{"formula": "CIn2N2O2", "sg": "P63/mmc", "xc": "WC", "formation energy [eV/atom]": -0.7}
{"formula": "Pb4N2HBr", "sg": "R-3m", "xc": "SevenNet-l3i5 (machine-learned potential)", "formation energy [eV/atom]": 0.3}
{"formula": "C2NbV2", "sg": "R-3m", "xc": "BEEF-vdW", "formation energy [eV/atom]": -0.5}
{"formula": "Al2O5Ti", "sg": "Pnnm", "expt.": "Al2O5Ti (Cmcm): formation enthalpy -2625.5 kJ/mol (298 K)", "xc": "SCAN", "remark": "doubtful: it includes the strain energy of another functional's geometry", "formation energy [eV/atom]": -3.3}